formula & space group & theory & remark & top zone-centre optical mode [cm^-1] \\
\hline
TaAl3 & Cmmm & optB88-vdW & without LO-TO splitting & 341 \\